First-principles data

Pb3Ti2SnO9 in Cm, +1.5% biaxial strain in the (001) plane, other dimensions held by MACE-MPA-0 (machine-learned potential) → energy relative to the unstrained structure 3.928 meV per atom, half-trace of the in-plane stress tensor (compression negative) 2.720 GPa
PbSiBi2 in P3m1, no. 156 by PBEsol → DOS near EF (about ±0.2 eV) 0.282 states/eV per atom, average Fermi velocity 6.593 10⁵ m/s
Mg3Se2Te in P63mc, no. 186 by r2SCAN → harmonic mean of the directional hole effective masses 0.572 m_0
PbSnO2 in P4mm, no. 99 by GW (G0W0@PBE) → theoretical smallest valence-to-conduction band gap at the same k-point 2.336 eV
Fe4Co3Ni in Pmm2, no. 25, -1% (010) biaxial strain by PBE → total magnetic moment per atom 1.91 Bohr magnetons per atom
HfV4Si3 in I4/mcm by PBEsol → mean atomic volume 13.9 Å³/atom
CaPbTe2 in P4/mmm, no. 123 by PBE → compression modulus 38 GPa
Hf3W3Ga2 in R32, no. 155, +1.5% (0001) biaxial strain by PBE → a-axis lattice constant 7.537 angstrom, c-axis lattice parameter 8.828 angstrom, density ρ 14.07 g/cc, average nearest-neighbor distance 2.694 angstrom, minimum first-shell coordination distance d_min of Ga 2.883 angstrom, maximum first-shell Ga–neighbour separation r_max 3.028 angstrom
ZnGeN2 in Pna21, no. 33, using the ZnSiN2 cell parameters by PBE → theoretical smallest valence-to-conduction band gap at the same k-point 2.248 eV [experimental value: ZnGeN2 (Pna21): band gap 3.4 eV (vapor-liquid-solid grown, photoluminescence)]
AlBN2 in Pmm2 by rev-vdW-DF2 → harmonic mean of the directional hole effective masses 1.625 m_0
CaPbF4 in P4/mmm, no. 123 by LDA → mean atomic volume 14.3 Å³/atom
LuS in F-43m by PBE → density ρ 6.476 g/cc, average nearest-neighbor distance 2.583 angstrom, a-axis lattice constant 5.966 angstrom, min. NN distance for Lu 2.583 angstrom
bcc Fe by rev-vdW-DF2 → C12 160.6 GPa, C44 114.1 GPa, maximum local spin moment 2.122 μ_B, Poisson's ratio (Voigt–Reuss–Hill average) 0.303, polycrystalline longitudinal elastic wave velocity vl 6.311 km/s, isotropic aggregate VS 3.356 km/s [experimental value: C12 141 GPa (α, single crystal), C44 117.83 GPa (single crystal, 300 K), ordered moment 2.18 μB (for Fe, net of 3d and 4s parts, neutron diffraction), Poisson's ratio 0.29 (α, 298 K), longitudinal speed of sound 5950 m/s (293 K), transverse speed of sound 3.25 km/s (298 K, isotropic average from elastic moduli)]
zinc-blende GeC, -1% (001) biaxial strain by PBE → energy relative to the unstrained structure 2.744 meV per atom, half-trace of the in-plane stress tensor (compression negative) -3.581 GPa
Cd2SSe in P3m1, no. 156, +1.6% (10-10) biaxial strain by PBE → c-axis lattice parameter 28.46 angstrom, density ρ 4.918 g/cc, average nearest-neighbor distance 2.616 angstrom, minimum first-shell coordination distance d_min of Cd 2.590 angstrom, maximum first-shell Cd–neighbour separation r_max 2.711 angstrom, strain component in the direction normal to (10-10) -1.654 %
Ni4SiGe3 in Pm, no. 6, +2% (001) biaxial strain, out-of-plane dimension fixed by PBE (remark: doubtful) → energy relative to the unstrained structure 10.51 meV per atom